formula & symmetry & case & experiment & method & remark & specific surface energy [J m⁻²] \\
\hline
scandium aluminum oxide ScAlO₃ & No. 161 & (112̄0) face, d_slab = 7.7 Å & - & SevenNet-0 (machine-learned potential) & - & 1.38 \\
In3Ga2 & I4/mmm & (100) surface, 3.4 Å film & - & PET-OMat-S (machine-learned potential) & - & 0.48 \\
omega-phase Ti(0001) slab & - & d_slab = 9.3 Å & Ti (phase not stated): mean surface energy 1.7 J/m² (high temperature, printed temperature unit doubtful) & MEAM (force field) & - & 1.86 \\
hafnium nitride HfN & No. 194 & (101̄0) face, d_slab = 5.5 Å & - & GGA-PBE & - & 1.96 \\
beta-Si3N4 & P63/m & (0001) surface, 5.9 Å film & Si3N4 (phase not stated): mean surface energy 1.8 J/m² (powder, clean, not oxidised) & r2SCAN meta-GGA & - & 2.93 \\
palladium nickel silicide PdNiSi₂ & No. 31 & (100) face, d_slab = 11.9 Å & - & DFT-LDA & doubtful: it includes the strain energy of another functional's geometry & 1.78 \\
InGaPSb & R3m & (11-20) surface, 4.2 Å film & - & SevenNet-l3i5 (machine-learned potential) & - & 0.26 \\
ZrSiC₂(112̄0) slab & No. 160 & d_slab = 9.9 Å & - & PET-MAD-S 1.6 (machine-learned potential) & - & 1.19 \\
Ge₂N₂O(010) slab & No. 36 & d_slab = 8.8 Å & - & PBE+D3(BJ) & doubtful: it includes the strain energy of another functional's geometry & 1.62 \\
Ti2VC3 & Immm & (001) surface, 18.0 Å film & - & GGA-PBEsol & - & 3.74 \\
Cd₂Hg₂SeTe₃(112̄0) slab & No. 156 & d_slab = 11.3 Å & - & GGA-PBEsol & - & 0.17 \\
wurtzite InN(101̄0) slab & No. 186 & d_slab = 6.1 Å & - & SevenNet-l3i5+D3(BJ) (machine-learned potential) & - & 1.41 \\
NaAgCl2 & P4/mmm & (110) surface, 5.5 Å film & - & DFT-LDA & doubtful: it includes the strain energy of another functional's geometry & 0.31 \\
Hf₃C₂N(100) slab & No. 12 & d_slab = 20.5 Å & - & r2SCAN+rVV10 & doubtful: it includes the strain energy of another functional's geometry & 1.98 \\
TiNb₂CN₂(010) slab & No. 44 & d_slab = 6.5 Å & - & GGA-PBE & doubtful: it includes the strain energy of another functional's geometry & 1.34 \\
niobium selenide Nb₂Se₃ & No. 11 & (010) face, d_slab = 6.9 Å & - & GGA-PBE & - & 0.73 \\